{"formula": "w-Al₀.₆₇Sc₀.₃₃N(0001) capacitor (Ir(111) electrodes, shorted, V = 0)", "case": "8 cation planes thick, ordered alloy with zigzag chains of the rarer cation, fcc Ir strained to fit the film, abrupt single-domain model, polarized from bottom to top, with one N vacancy in the outermost layer at the bottom interface, one per 55 Å², neutral cell", "xc": "r²SCAN+rVV10", "remark": "not checked against measurements", "vacancy creation energy referred to N₂ at 0 K, with no correction [eV]": 1.76, "electrons transferred from defect to bottom-electrode atoms (Bader)": 1.51, "Bader electron transfer from the defect to the top electrode atoms": -0.01}